DFT results

amorphous-phase HfSiO4, reaction Hf-O + H2O → Hf-OH + H-O of one molecule with one Hf-O bond, for a single typical 2.24 Å bond, target Hf 6-fold coordinated by O, leaving O attached to 1 Si and 2 Hf at 104° and 127° to the bond
functional: transition-state theory on r²SCAN+rVV10
remark: not checked against measurements; a learned potential made the glass; other bonds change too; may be several orders of magnitude too high; the search is unsure in glasses with a metal; includes the molecule's move from another atom, where it may react more easily; the attacked bond doesn't fully break; no tunnelling or back reaction
decadic logarithm of the rate coefficient in s⁻¹ for a molecule in the site neighbouring the bond at 25 °C: -5.5

Mo(CO)6 adsorbed on AlN(0001), with NH2 on three in four of the top Al atoms and NH3 on the rest, coverage 1.00 per nm², intact
functional: RPBE-D3//r²SCAN+rVV10
remark: not checked against measurements; the slab has an unscreened polarization field
adsorption energy, defined as E(adsorbate/surface) − E(surface) − E(free adsorbate): -0.46 eV

Si_3≡C• defect near the interface of SiO2 on the polar faces of 4H-SiC, 0.8 Å into the 4H-SiC from interface 2, the C face, (000-1), of 4H-SiC against SiO2, total charge 0, reaction: C-H + H2O → C-OH + H2
functional: DFT-r2SCAN
remark: one path at one site in one model; only H's modes are counted, with one too many at the saddle; not checked against measurements
ZPE correction to Ea,fwd with ordinary hydrogen (protium): -0.083 eV
zero-point energy correction to the forward activation energy, with deuterium: -0.058 eV
zero-point correction to the reverse barrier with hydrogen: 0.060 eV
zero-point energy correction to the reverse barrier for deuterium: 0.042 eV
ZPE correction to ΔE_rxn with ordinary hydrogen (protium): -0.143 eV
ZPE correction to the reaction energy (D): -0.101 eV

low-density amorphous InGaZnO4 (4.75 g/cm³), Zn atom (neighbours O at 1.96, 1.97, 2.02 and 2.11 Å; nearest metal Zn at 2.99 Å; 4.05 Å from the defect) at an O vacancy (charge +1; the missing O was bonded to 1 In, 1 Ga and 1 Zn; nearest metals In at 1.8 Å, Zn at 2.0 Å, Ga at 2.8 Å, In at 3.6 Å and Zn at 4.0 Å)
functional: HSE06 on r²SCAN geometries
remark: a learned potential made the glass; this form is never the stable one in HSE06
s-orbital spin population in the atom's PAW sphere: -0.001 electrons
p-projected spin density integrated over the atomic PAW sphere: -0.001 electrons
d contribution to the atomic spin moment inside the PAW sphere: 0.000 electrons

N at the coherently matched interface of an h-BN bilayer with Cu(111), solute replacing the most open Cu atom, one per 0.66 nm², 1:1 surface-cell coincidence, 0° rotation, strain on BN 0.7% and 0.7%
functional: r²SCAN+rVV10
remark: not checked against measurements; an idealized interface, with no sites tried inside the BN
ΔE_seg from a bulk Cu interstitial site (negative = attractive): 0.11 eV

gas-phase dissociative electron attachment e⁻ + Se(NH2)(OiPr) → Se(OiPr) + NH2⁻
functional: PBE0-D3(BJ)//ωB97X-D3(BJ)
remark: not checked against measurements
minimum energy thermochemically required for the reaction at 0 K: 1.98 eV

reaction Ru(tmm)(CO)3(g) + 11/2 O2(g) → Ru(s) + 4 CO2(g) + 3 CO(g) + 3 H2O(g), tmm: trimethylenemethane
functional: optB88-vdW//rev-vdW-DF2
remark: this method missed its lab check, putting depositions too far uphill
reaction energy (electronic): -20.79 eV
reaction free energy at 200 °C with each gas at 1 bar: -23.08 eV
reaction free energy at 300 °C with each gas at 1 bar: -23.56 eV
reaction free energy at 400 °C with each gas at 1 bar: -24.03 eV

the gas-phase ligand exchange SiHCl3 + Al(CH3)3 → SiHCl2CH3 + Al(CH3)2Cl
functional: ωB97X-D3(BJ)
S(TS) − S(separated reactants) at 298 K and 1 bar on the singlet spin surface: -188.3 J/(mol K)
zero-point energy correction to the activation enthalpy from separated reactants (singlet pathway): 8.8 kJ/mol

the gas-phase dissociative electron attachment e⁻ + SiI3 → SiI2 + I⁻
functional: PBE0-D3(BJ)//ωB97X-D3(BJ)
remark: not checked against measurements
minimum energy thermochemically required for the reaction at 0 K: -1.20 eV

a-InGaZnO (In:Ga:Zn = 1:1:2), In atom (bonded to 5 O at 2.04 to 2.25 Å), pristine, quenched model 5
functional: DFT-r2SCAN
remark: such values missed their lab check, which had only other elements; a learned potential made the glass
C_Q (e²qQ/h) of ¹¹⁵In: -251 MHz
asymmetry ηQ of the quadrupole coupling tensor: 0.41

gaseous PtO
functional: ωB97M-V//PBE0-D3(BJ)
energy of the broken-symmetry singlet relative to the triplet: 35.5 kJ/mol

gas-phase dissociative ionization e⁻ + RhCp(C2Me2)(CO) → RhCp(CO) + MeC≡CMe⁺ + 2 e⁻, C2Me2: 2-butyne
functional: ωB97M-V//ωB97X-D3(BJ)
remark: not checked against measurements; a ground state's spin is unsure
minimum energy thermochemically required for the reaction at 0 K: 10.97 eV

rocksalt CaO, stress-free, space group Fm-3m, pseudocubic axes a ≤ b ≤ c, single domain at 0 K and fixed strain
functional: DFT (LDA)
remark: not checked against measurements
dielectric constant along c between fields of ±1 MV/cm: 14.9
field-induced polarization at 1 MV/cm along the c axis: 1.23 μC/cm²
stored energy density ∫E dP from 0 to 1 MV/cm along c: 0.62 J/cm³

SiClBr2⁻ formation by electron attachment to gas-phase SiClBr3 with loss of a neutral bromine atom
functional: ωB97M-V//ωB97X-D3(BJ)
remark: not checked against measurements
minimum energy thermochemically required for the reaction at 0 K: 0.65 eV

amorphous SiO2 with 4.1 OH per nm², band of the symmetric Si-O stretch of OH bonded to Si (mixed with the Si-O stretch of OH bonded to Si; motion of the slab's own bonds; one mode per cell), 1.5 nm² cell
functional: DFT-PBEsol
remark: one small patch, and a learned potential made the glass
bond length averaged over the stretching bonds: 1.632 Å

a-Si2N2O surface with 1.7 NH2 nm⁻², 3.4 OH nm⁻² and 3.4 NH nm⁻², reaction Ge2H6 → Ge2H5* + H* (with the H going to the surface's N or O, opening one of the surface's Si-N bonds), simulation cell cross-section 1.18 nm²
functional: optB88-vdW//r²SCAN+rVV10
remark: r2SCAN+rVV10 missed its lab check on barriers; an unconfirmed saddle; its edge-sharing tetrahedra may be unusually reactive; one patch of a glass that a learned potential made; the saddle may be that of another motion; the slab has a lower form
activation energy from the adsorbed state: 1.58 eV
TS energy relative to separated reactants: 1.01 eV

NH3* → NH2* + H* on acac-precovered Rh(111) (1.9 acac/nm²), 1.57 nm² cell, acac: acetylacetonate
functional: RPBE//rev-vdW-DF2
remark: the clean surface's cell may differ in width
transition-state destabilisation relative to the clean surface, both energies referenced to the gas (positive = less stable): 0.09 eV

gas-phase reaction Ti(tBu)(NMe2)3 → TiH(NMe2)3 + Me2C=CH2
functional: r²SCAN-D4//PBE0-D3(BJ)
remark: not checked against measurements
HTS − H_reactants at 298 K, single step: 143.7 kJ/mol

the gas-phase dissociation CHFBrI⁺ (rearranged) → CHBrI + F⁺
functional: ωB97M-V//ωB97X-D3(BJ)
remark: not checked against measurements
fragmentation energy at 0 K: 12.31 eV

3C-SiC (F-43m), Na in an interstitial position, charge state +1
functional: DFT-HSE06
interatomic separation r(Na-C) for the 4 C atoms closest to Na: 1.98 Å
Na–C stretching force constant for the 4 nearest C neighbors: 12.6 eV/Å²
interatomic separation r(Na-Si) for the 6 Si atoms closest to Na: 2.31 Å
Na–Si stretching force constant for the 6 nearest Si neighbors: 7.9 eV/Å²

gaseous WOI2, name: diiodooxotungsten
functional: binary-encounter-Bethe (BEB) theory on Hartree-Fock orbitals with an ωB97M-V threshold
remark: not checked against measurements; its ionization threshold is unsure; Hartree-Fock's electronic state may differ from DFT's
total electron ionization (EI) cross-section maximum: 15.0 Å²
electron energy at the ionization cross section maximum: 63 eV

an adlayer of Cp on Si-terminated tetragonal MoSi2(112), 1.65 nm² cell
functional: RPBE//rev-vdW-DF2
remark: not checked against measurements; the surface itself rearranges; a forced packing, past saturation
average formation energy per adsorbate at a coverage of 6.1 nm⁻², relative to gas-phase CH4 and H2: 7.98 eV

the reaction ring-C6* → chain-C6* on Al-terminated γ-TiAl(110), chain-C6: a chain of bare carbon atoms, ring-C6: a ring of bare carbon atoms
functional: RPBE//rev-vdW-DF2
remark: the surface itself rearranges
forward activation barrier from the adsorbed reactant: 0.48 eV

entrance-channel complex of the gas-phase Ta(CH3)3Cl2 + Si2H6 → TaH(CH3)2Cl2 + CH3SiH2SiH3 exchange reaction, spin multiplicity 1
functional: PW6B95-D3(BJ)//ωB97X-D3(BJ)
remark: not checked against measurements
relative enthalpy at 298 K (vs. separated reactants): -13.1 kJ/mol